r²SCAN run on ZnCsAs₃O₆ [No. 146] (remark: doubtful) finished: Zn-site bond length averaged over the 3 nearest neighbours = 1.924 Å
rVV10 run on Zn₃SnSe₃Te [No. 6] finished: Zn-site bond length averaged over the 3 nearest neighbours = 2.538 Å